Simulation summary

Ag$_{2}$Ga$_{2}$Te$_{3}$S (C2, No. 5) by LDA (remark: doubtful: it includes the strain energy of another functional's geometry) => ΔE$_{mix}$ vs. I$\bar{4}$2d AgGaS$_{2}$ and I$\bar{4}$2d AgGaTe$_{2}$ 19.15 meV/atom